First-principles data

Task: estimate the r²SCAN molecular dynamics result for the recoil ejection of SiF2 from the surface of clean Si(100)-p(2×2) buckled-dimer surface after addition of 8.5 F atoms per nm² (recoil: 5.12 eV to whole SiF2, direction: outward normal, Si-Si bonds to surface: 2, depth of group's Si below highest atom: 1.49 Å, cell: 1.18 nm², temperature: 0 K, one trajectory) (remark: may be off, as the trajectory didn't conserve energy well).
Answer: gain in potential energy (at 543.79 fs) 4.62 eV